InScMgSiO6 [#146] / HSE12s / computed minimum direct band gap: 5.570 eV